First-principles data

Q: What does MACE-MPA-0 (machine-learned potential) give for ordered TiTa₀.₇₅Nb₀.₂₅Te [I4mm, No. 107] (remark: doubtful: it includes the strain energy of another functional's geometry)?
A: The mixing enthalpy with respect to P4/nmm TiNbTe and P4/nmm TiTaTe is -1.881 meV atom⁻¹.